Simulation summary

SnPt3S3Se3Te2 (space group Pm) was studied in DFT-r2SCAN, where its density of states within about 0.4 eV of the Fermi level equals 0.142 states/eV per atom. A silicon-on-antimony substitution in beta-AgMgSb (1 of 8 replaced) was studied in revPBE, where its density of states within about 0.4 eV of the Fermi level equals 0.315 states/eV per atom. A neutral O vacancy (next to 2 Sn) in Ba2NbSnO6 (space group P4/mmm) (30-atom cell) was studied in optB88-vdW, where its density of states within about 0.4 eV of the Fermi level equals 0.072 states/eV per atom. Within DFT (LDA), a chlorine-on-nitrogen substitution (site 5 of 5) in N5Nb4Ta (space group Amm2) (doped with 20% chlorine) is found to have a density of states within about 0.4 eV of the Fermi level of 0.317 states/eV per atom. Within DFT-PBE, a neutral missing gold atom in Au2La (space group Imma) (supercell of 24 atoms) is found to have a density of states within about 0.4 eV of the Fermi level of 0.745 states/eV per atom. Ag was studied in DFT-PBEsol, where its density of states within about 0.4 eV of the Fermi level equals 0.296 states/eV per atom, its Drude plasma energy (mean over directions) equals 9.058 eV and its resistivity times mean free path, ρλ (mean over directions) equals 8.703 10⁻¹⁶ Ω m². As measured, it has a plasma energy of 8.88 eV (Drude fit to reflectance). Indium at a substitutional site in hcp Al (doped with 2.08% indium) was studied in r²SCAN+rVV10 (remark: doubtful), where its density of states within about 0.4 eV of the Fermi level equals 0.344 states/eV per atom. The neutral chromium self-interstitial in monoclinic Cr5Te8 (space group C2/m) (supercell of 26 atoms) was studied in DFT (LDA), where its density of states within about 0.4 eV of the Fermi level equals 0.488 states/eV per atom, its spin polarisation near the Fermi level equals 39.71 %, its net spin moment of the cell equals 33.32 μB and its largest spin moment on one atom equals 3.036 μB. Within DFT-PBEsol, a neutral N vacancy in rock-salt HfN (space group Fm-3m) (32-atom cell) is found to have a density of states within about 0.4 eV of the Fermi level of 0.327 states/eV per atom. A neutral titanium-on-niobium antisite defect (site 1 of 2) in Al9Nb3Ti4 (space group P4/mmm) (supercell of 32 atoms) was studied in DFT-PBEsol, where its density of states within about 0.4 eV of the Fermi level equals 0.650 states/eV per atom. AuLi3 (space group Fm-3m) was studied in DFT-PBEsol, where its density of states within about 0.4 eV of the Fermi level equals 0.328 states/eV per atom. Zn substituting for Ni (next to 4 Co, 4 Fe and 4 Ni) in Fe2Co3Ni3 (space group P4mm) (16.7% Zn) was studied in DFT-PBE, where its density of states within about 0.4 eV of the Fermi level equals 0.851 states/eV per atom, its spin polarisation near the Fermi level equals -49.14 %, its net spin moment of the cell equals 22.93 μB and its largest spin moment on one atom equals 2.650 μB. The neutral silicon self-interstitial in IrPdSi4Ti2 (space group Pm) (supercell of 32 atoms) was studied in DFT-PBE, where its density of states within about 0.4 eV of the Fermi level equals 0.560 states/eV per atom. HfN5TiZr3 (space group Imm2) was studied in r²SCAN+rVV10, where its density of states within about 0.4 eV of the Fermi level equals 0.345 states/eV per atom. Within DFT-r2SCAN, Sc3B5AsP7 (space group Pm) is found to have a density of states within about 0.4 eV of the Fermi level of 0.251 states/eV per atom. FeNiP (space group P-62m) was studied in DFT (LDA), where its density of states within about 0.4 eV of the Fermi level equals 0.722 states/eV per atom, its spin polarisation near the Fermi level equals -50.40 % and its largest spin moment on one atom equals 1.581 μB. N2NbZr (space group P-6m2) was studied in DFT-r2SCAN, where its density of states within about 0.4 eV of the Fermi level equals 0.377 states/eV per atom. Within AM05, HfO8Ti2V (space group P-1) (remark: doubtful) is found to have a density of states within about 0.4 eV of the Fermi level of 0.285 states/eV per atom and a spin polarisation near the Fermi level of 90.95 %. A neutral boron interstitial in SeTa2 (space group P4/nmm) (supercell of 24 atoms) was studied in r²SCAN+D3(BJ), where its density of states within about 0.4 eV of the Fermi level equals 0.523 states/eV per atom. AuGaTe2 (space group P3m1) was studied in DFT (LDA), where its density of states within about 0.4 eV of the Fermi level equals 0.327 states/eV per atom. Within DFT-PBE, As2Pd2Sr (space group P2/m) is found to have a density of states within about 0.4 eV of the Fermi level of 0.408 states/eV per atom. stage-1 C6Li (at a (0001) biaxial strain of -3%) was studied in GFN1-xTB (tight binding), where its density of states within about 0.4 eV of the Fermi level equals 0.190 states/eV per atom. Within DFT-PBEsol, InAlTe3 (space group R-3) (remark: doubtful) is found to have a density of states within about 0.4 eV of the Fermi level of 0.085 states/eV per atom. Within GFN1-xTB (tight binding), MoNb2Se8W (space group Pmm2) is found to have a density of states within about 0.4 eV of the Fermi level of 0.551 states/eV per atom.